First-principles data

[r2SCAN] W3Mo in P4/nmm: phonon contribution to the basal-plane electrical resistivity at 300 K = 5.667 micro-ohm cm, ρc (phonon-limited, 300 K) = 6.228 micro-ohm cm, electron-phonon coupling parameter = 0.270, electronic mean free path ℓ at 300 K = 17.15 nm